Computed values

Within PBEsol ΔSCF on r²SCAN geometries, a beryllium–oxygen divacancy in wurtzite BeO [P6₃mc] (charge 0, atom: Be with 3 O at 1.54 to 1.56 Å, 2.0 Å from the defect) (remark: such values missed their lab check, which had only other elements) is found to have a Be 1s XPS chemical shift relative to the defect-free host of 0.90 eV.